DFT results

At the RPBE on r2SCAN geometries level, interstitial In in HfN in Fm-3m (remark: not checked against measurements; it pushes an atom of N off its site) shows an In defect formation energy (reference: elemental bulk In) of 12.50 eV. According to RPBE on r2SCAN geometries, interstitially incorporated V in amorphous Ta50C25N25 (relaxed from the largest voids, mean over sites) (remark: not checked against measurements; a learned potential made the glass; an estimate, as the glass settled further at some sites; the glass settled further at some sites) has a formation energy in the V-rich limit (bulk V reference) of -0.64 eV. At the PBEsol on r2SCAN geometries level, Ge(Pd) in dipalladium silicide in P-62m, hexagonal (the lowest of the inequivalent sites, rich limits set by the pure elements or spontaneous vacancies, ignoring other compounds) (remark: not checked against measurements) shows a defect formation energy of dissolved Ge, Pd-rich chemical potentials, bulk Ge reference of 1.71 eV and a defect formation energy of dissolved Ge, Si-rich chemical potentials, bulk Ge reference of 0.57 eV. According to PBEsol on r2SCAN geometries, Co(Rh) in rhodium monosilicide in Pnma, orthorhombic (remark: not checked against measurements) has a solution energy of Co relative to bulk Co and bulk Rh of 0.76 eV. According to r2SCAN+rVV10 on r2SCAN geometries, interstitially incorporated Ir in amorphous MgSiO3 (charge +2, Fermi level at mid-gap, mean over cells' lowest sites) (remark: not checked against measurements; a learned potential made the glass) has a formation energy in the Ir-rich limit (bulk Ir reference) of 5.12 eV and a solution energy relative to a free Ir atom of -2.46 eV. At the optB86b-vdW on r2SCAN geometries level, a substitutional vanadium impurity at the titanium site in dititanium nitride in P42/mnm, tetragonal (remark: not checked against measurements) shows a solution energy of V relative to bulk V and bulk Ti of 0.65 eV. According to DFT (r2SCAN), C bound to the N vacancy in tantalum mononitride in P-62m, hexagonal (C next to 5 Ta, including the vacancy's formation, C taken from diamond, removed N referred to the pure element) (remark: not checked against measurements) has a solution energy E_sol excluding zero-point energy of 1.26 eV. According to RPBE on r2SCAN geometries, Ir(i) in cobalt disilicide in Fm-3m, cubic (remark: not checked against measurements; it pushes an atom of Co off its site) has an Ir defect formation energy (reference: elemental bulk Ir) of -0.65 eV. At the r2SCAN on r2SCAN+rVV10 geometries level, one N2 molecule in ZrSiO4 glass (at one cell's lowest site, centred 2.47 Å from the nearest atom of the undisturbed glass, closest contact N to O 2.62 Å) (remark: not checked against measurements; a learned potential made the glass) shows a solution energy E_sol (gas-phase reference, negative = bound) of 0.50 eV. According to DFT (r2SCAN), Sn(i) in molybdenum monocarbide in P-6m2, hexagonal (remark: not checked against measurements; it pushes an atom of C off its site) has a Sn defect formation energy (reference: elemental bulk Sn) of 11.64 eV. At the DFT (r2SCAN) level, Si on N's site in V2N in P-31m (the lowest of the inequivalent sites, rich limits set by the pure elements or spontaneous vacancies, ignoring other compounds) (remark: not checked against measurements) shows a defect formation energy of dissolved Si, V-rich chemical potentials, bulk Si reference of 2.27 eV and a defect formation energy of dissolved Si, N-rich chemical potentials, bulk Si reference of 5.55 eV. At the RPBE on r2SCAN geometries level, Cd(C) in ditantalum carbide in P-3m1, trigonal (remark: not checked against measurements) shows a heat of solution of cadmium (references: bulk Cd, diamond-phase carbon) of 9.48 eV. According to DD-PBE0 on r2SCAN geometries, an Co-atom interstitial in amorphous SiCN:H film material with hydrogen concentration of 21 at.% (charge +1, Fermi level at mid-gap, mean over cells' lowest sites) (remark: not checked against measurements; the glass is a bond-switching model; the guest binds to a flaw of the glass in some cells; the glass settled further in some cells) has a solution energy relative to a free Co atom of -2.77 eV. According to optB86b-vdW on r2SCAN geometries, Pd(i) in titanium in P63/mmc, hexagonal (remark: not checked against measurements) has a Pd defect formation energy (reference: elemental bulk Pd) of 1.18 eV. According to RPBE on r2SCAN geometries, interstitial Cr in MoP in P-6m2 (remark: not checked against measurements) has a Cr defect formation energy (reference: elemental bulk Cr) of 4.61 eV. According to r2SCAN+rVV10 on rescaled r2SCAN geometries, F bound to the Ti vacancy in Ti2CN in I41/amd, tetragonal (F next to 5 Ti and 1 C, host C displaced off the lattice sites, including the vacancy's formation, F taken from HF with release of H2, removed Ti referred to the pure element) (remark: not checked against measurements) has a solution energy E_sol excluding zero-point energy of 5.64 eV and a solution energy with zero-point vibrational energy (ZPVE) evaluated at the r2SCAN level of 5.58 eV. At the RPBE on r2SCAN geometries level, Ag(Ta) in Ta2AlC in P63/mmc, hexagonal (remark: not checked against measurements) shows a solution energy of Ag relative to bulk Ag and bulk Ta of 3.00 eV. At the DFT (r2SCAN) level, F bound to the Nb vacancy in niobium subnitride in P-31m, trigonal (F next to 3 Nb and 3 N, including the vacancy's formation, F taken from HF with release of H2, removed Nb referred to the pure element) (remark: not checked against measurements) shows a solution energy E_sol excluding zero-point energy of 2.52 eV and a zero-point-corrected energy of solution ΔE_sol of 2.47 eV. At the HSE06 on r2SCAN geometries level, interstitially incorporated Ir in amorphous MgAl2O4 (charge +2, Fermi level at mid-gap, mean over cells' lowest sites) (remark: not checked against measurements; a learned potential made the glass) shows a solution energy relative to a free Ir atom of -2.24 eV. At the optB86b-vdW on r2SCAN geometries level, Sb on W's site in WN in Pm-3m (rich limits set by the pure elements or spontaneous vacancies, ignoring other compounds) (remark: not checked against measurements) shows a defect formation energy of dissolved Sb, W-rich chemical potentials, bulk Sb reference of 4.97 eV and a defect formation energy of dissolved Sb, N-rich chemical potentials, bulk Sb reference of 3.89 eV. At the HSE06 on r2SCAN geometries level, interstitially incorporated In in amorphous Zr2Al2O7 (charge +3, Fermi level at mid-gap, mean over cells' lowest sites) (remark: not checked against measurements; a learned potential made the glass) shows a solution energy relative to a free In atom of -2.22 eV. According to PBEsol on r2SCAN geometries, an extra W atom in OSG (SiCOH) in which one quarter of the bridges are CH2 (charge +2, Fermi level at mid-gap, mean over cells' lowest sites) (remark: not checked against measurements; the glass is a bond-switching model) has a formation energy in the W-rich limit (bulk W reference) of 8.05 eV and a solution energy relative to a free W atom of -1.10 eV. At the PBEsol on rescaled r2SCAN geometries level, B(i) in tantalum metal in P42/mnm, tetragonal (most stable site, B next to 7 Ta, B taken from α-rhombohedral B) (remark: the same calculation in r2SCAN missed its lab check on heats of solution) shows a solution energy E_sol excluding zero-point energy of -0.36 eV. At the rev-vdW-DF2 on r2SCAN+rVV10 geometries level, one CH4 molecule in amorphous TiSi2O6 (at one cell's lowest site, centred 3.24 Å from the nearest atom of the undisturbed glass, closest contact H to O 2.45 Å) (remark: not checked against measurements; a learned potential made the glass) shows a solution energy E_sol (gas-phase reference, negative = bound) of -0.31 eV. According to optB86b-vdW on r2SCAN geometries, Pt(Si) in nickel disilicide in Fm-3m, cubic (rich limits set by the pure elements or spontaneous vacancies, ignoring other compounds) (remark: not checked against measurements; may not be converged with the cell's size) has a defect formation energy of dissolved Pt, Ni-rich chemical potentials, bulk Pt reference of -1.46 eV and a defect formation energy of dissolved Pt, Si-rich chemical potentials, bulk Pt reference of -0.97 eV. According to RPBE on r2SCAN geometries, Ru(i) in titanium disilicide in Cmcm, orthorhombic (remark: not checked against measurements) has a Ru defect formation energy (reference: elemental bulk Ru) of 0.74 eV. According to DFT (r2SCAN), interstitial Ti in V2AlC in P63/mmc (remark: not checked against measurements; it pushes an atom of V off its site) has a Ti defect formation energy (reference: elemental bulk Ti) of 3.58 eV. At the DD-PBE0 on r2SCAN geometries level, an extra Fe atom in OSG (SiCOH) in which one quarter of the bridges are CH2 (charge 0, mean over cells' lowest sites) (remark: not checked against measurements; the glass is a bond-switching model) shows a solution energy relative to a free Fe atom of -0.91 eV. According to DFT (r2SCAN), P(i) in titanium monocarbide in Fm-3m, cubic (most stable site, P takes a site of C and pushes that atom out, P next to 1 C and 6 Ti, host C displaced off the lattice sites, P taken from P2 gas) (remark: not checked against measurements; the lowest interstitial has a host atom off its site, which may take a high barrier to reach; in the undisturbed crystal it would dissolve less, bind to vacancies more strongly and perhaps move faster) has a solution energy E_sol excluding zero-point energy of 3.24 eV and a zero-point-corrected energy of solution ΔE_sol of 3.30 eV. According to HSE06 on r2SCAN geometries, interstitially incorporated Ru in amorphous Ge2As3Se5 (charge +1, Fermi level at mid-gap, mean over cells' lowest sites) (remark: not checked against measurements; a learned potential made the glass; the guest binds to a flaw of the glass in some cells; the glass settled further in some cells) has a solution energy relative to a free Ru atom of -5.31 eV. According to DFT (r2SCAN), interstitial Sn in Ni2Si in Pnma (remark: not checked against measurements; it pushes an atom of Si off its site) has a Sn defect formation energy (reference: elemental bulk Sn) of 5.16 eV. According to optB86b-vdW on r2SCAN geometries, Ir(Ni) in nickel monosilicide in Pnma, orthorhombic (remark: not checked against measurements) has a solution energy of Ir relative to bulk Ir and bulk Ni of -0.38 eV.